compound	system	functional	remark	electron affinity measured from the bulk E$_{C}$ to the mean of the two surface vacuum levels [eV]
freestanding HfO$_{2}$ membrane with ($\bar{1}$01) faces and 12 cation layers, derived from the monoclinic P21/c polymorph	zero adsorbate coverage	one-shot HSE06 on r2SCAN+rVV10 orbitals and geometries	not checked against measurements; the k-mesh can miss a band edge	1.97
freestanding ZrO$_{2}$ membrane with (100) faces and 6 cation layers, derived from the monoclinic P21/c polymorph	peroxo groups on both surfaces from 2 additional O per 28 Å² on each	HSE06 on r2SCAN+rVV10 geometries	not checked against measurements; the k-mesh can miss a band edge	4.79